Computed values

crystal; symmetry; case; functional; remark; result
α-cobalt; P6_3/mmc; uniaxially strained by -1% along [1-100]; DFT (r2SCAN); doubtful: the result may have an error that comes from the set-up or the analysis; lowest Γ-point phonon frequency excluding acoustic modes (imaginary reported as negative) -271.0 cm⁻¹
K5CuSb2; R-3m; -; DFT (PBEsol); -; "lowest Γ-point phonon frequency excluding acoustic modes (imaginary reported as negative) 36.90 cm⁻¹; average κL at room temperature 0.447 W/(m·K); 300 K lattice thermal conductivity (LTC) transverse to the c axis 0.441 W/(m·K); phonon thermal conductivity along the c-axis at room temperature 0.460 W/(m·K); mean κ_lat of the monoisotopic crystal at room temperature 0.448 W/(m·K)"
Hg3ZnTe4; Amm2; under an applied pressure of 2 GPa; Stillinger-Weber (force field); -; lowest Γ-point phonon frequency excluding acoustic modes (imaginary reported as negative) 38.58 cm⁻¹
hafnium(IV) nitride; Pnma; -; DFT (PBEsol); -; lowest Γ-point phonon frequency excluding acoustic modes (imaginary reported as negative) 50.00 cm⁻¹
Co4GeSi; P4/mmm; -; MACE-MPA-0 (machine-learned potential); -; lowest Γ-point phonon frequency excluding acoustic modes (imaginary reported as negative) 113.6 cm⁻¹
Mg4RhCu; I422; under +6.75% shear between [110] and [001]; DFT (r2SCAN); -; lowest Γ-point phonon frequency excluding acoustic modes (imaginary reported as negative) 97.42 cm⁻¹
Pb2TiNbO6; P4/mmm; -1% (001) biaxial strain; CHGNet 0.3.0 (machine-learned potential); -; lowest Γ-point phonon frequency excluding acoustic modes (imaginary reported as negative) -162.3 cm⁻¹
Ta9Sn2Pb; C2/m; -1.2% (100) biaxial strain; DFT (PBEsol); -; lowest Γ-point phonon frequency excluding acoustic modes (imaginary reported as negative) -33.54 cm⁻¹
Pd2CuSn; I4/mmm; -3% (010) biaxial strain; hybrid DFT (HSE06); -; lowest Γ-point phonon frequency excluding acoustic modes (imaginary reported as negative) 96.46 cm⁻¹
InGa; P-6m2; -; DFT (PBEsol); -; lowest Γ-point phonon frequency excluding acoustic modes (imaginary reported as negative) 47.01 cm⁻¹
GeSiO4; Cmmm; -; DFT (r2SCAN); -; "lowest Γ-point phonon frequency excluding acoustic modes (imaginary reported as negative) 196.0 cm⁻¹; average κL at room temperature 54.91 W/(m·K); mean κ_lat of the monoisotopic crystal at room temperature 57.61 W/(m·K)"
L12 Pd3Sn; -; +1.2% (001) biaxial strain; DFT (r2SCAN); -; lowest Γ-point phonon frequency excluding acoustic modes (imaginary reported as negative) 96.47 cm⁻¹
RuNiZnGa; F-43m; -; PET-OMat-S (machine-learned potential); -; lowest Γ-point phonon frequency excluding acoustic modes (imaginary reported as negative) 174.7 cm⁻¹
Zr2InAl; P4/mmm; -1% (100) biaxial strain; DFT-LDA; -; lowest Γ-point phonon frequency excluding acoustic modes (imaginary reported as negative) 107.8 cm⁻¹
1T-TaSe2; P-3m1; +1% uniaxial strain along [1-100]; rev-vdW-DF2; -; lowest Γ-point phonon frequency excluding acoustic modes (imaginary reported as negative) 147.8 cm⁻¹
Hg3ZnSTe3; R3m; -1.2% (11-20) biaxial strain; Stillinger-Weber (force field); -; lowest Γ-point phonon frequency excluding acoustic modes (imaginary reported as negative) 49.26 cm⁻¹